Simulation summary

At the r²SCAN+rVV10 level, SZr3 (041) (Cmcm, #63) shows a surface energy of 1.72 J/m².

At the r²SCAN+rVV10 level, schafarzikite-type zinc antimonite (100) shows a surface energy of 0.59 J/m².

According to r²SCAN+rVV10, In7LaSe20 (010) (Cm, #8) has a surface energy of 0.53 J/m².

At the r²SCAN+U+rVV10 level, CuGd3O6 (110) (P-1, #2) (remark: perhaps lowered by a distortion) shows a surface energy of 1.17 J/m².

According to r²SCAN+rVV10, PaZr2 (11-20) (P6/mmm, #191) (remark: perhaps lowered by a distortion) has a surface energy of 1.71 J/m².

At the r²SCAN level, Al3CaPd2 (11-21) (P6/mmm, #191) shows a surface energy of 1.28 J/m².

At the r²SCAN+rVV10 level, Ni4Sb3Te5 (11-23) (R3, #146) (non-spin-polarized) shows a surface energy of 0.68 J/m².

According to r²SCAN+rVV10, S2Sb3 (0001) (R-3m, #166) has a surface energy of 0.29 J/m².

At the r²SCAN level, CGa3Zr5 (11-21) (P6_3/mcm, #193) shows a surface energy of 1.97 J/m².

At the r²SCAN+rVV10 level, the (010) surface of In2TeS2 (Cc) shows a surface energy of 0.44 J/m².

At the r²SCAN level, marcasite-type ruthenium diantimonide (101) (Pnnm, #58) shows a surface energy of 1.14 J/m².

According to r²SCAN, Co4GaMn3 (001) (I4/mmm, #139) has a surface energy of 1.98 J/m².

At the r²SCAN level, the (100) surface of Ti3Zn3N (Fd-3m) shows a surface energy of 2.15 J/m².

At the r²SCAN+rVV10 level, Ag2In2SSe3 (20-1) (C2, #5) shows a surface energy of 0.49 J/m².

At the r²SCAN+rVV10 level, Hf3OZr (100) (Cm, #8) shows a surface energy of 2.10 J/m².

According to r²SCAN, CuF40In8Mg7 (122) (P-1, #2) has a surface energy of 0.62 J/m².

According to r²SCAN, the (211) surface of Zr4CuGe (I422) has a surface energy of 1.78 J/m².

According to r²SCAN, Os2ScZr (110) (Fm-3m, #225) has a surface energy of 2.53 J/m².

According to r²SCAN, SSc3Te (20-3) (P2_1/m, #11) has a surface energy of 0.89 J/m².

At the r²SCAN+rVV10 level, AlLa3O (111) (Pm-3m, #221) shows a surface energy of 1.22 J/m².

At the r²SCAN level, columbite-type magnesium metavanadate (310) shows a surface energy of 0.68 J/m².

According to r²SCAN, MoN4Sc3 (121) (P2/c, #13) has a surface energy of 1.47 J/m².

At the r²SCAN+rVV10 level, InSnTe2 (21-34) (R-3m, #166) shows a surface energy of 0.41 J/m².

According to r²SCAN, O16OsZn15 (11-1) (P1, #1) has a surface energy of 1.02 J/m².